{"formula": "the reaction CCHCCHO* → CCHCCO* + H* on Ru(10-11)", "xc": "harmonic transition-state theory on optB88-vdW//rev-vdW-DF2", "remark": "the same calculation in rev-vdW-DF2 missed its lab check on barriers", "log10 of the forward rate constant in s⁻¹ (200 °C)": 6.4, "log10 of the forward rate constant in s⁻¹ (300 °C)": 7.5, "log10 of the forward rate constant in s⁻¹ (400 °C)": 8.3, "log10 of the backward rate constant in s⁻¹ (300 °C, per site at unit coverages)": 6.1}
{"formula": "the reaction SiHOH* → OH* + SiH* on Mo(111)", "xc": "harmonic transition-state theory on optB88-vdW//rev-vdW-DF2", "remark": "the same calculation in rev-vdW-DF2 missed its lab check on barriers", "log10 of the forward rate constant in s⁻¹ (200 °C)": 9.6, "log10 of the forward rate constant in s⁻¹ (300 °C)": 10.2, "log10 of the forward rate constant in s⁻¹ (400 °C)": 10.7, "log10 of the backward rate constant in s⁻¹ (300 °C, per site at unit coverages)": 7.2}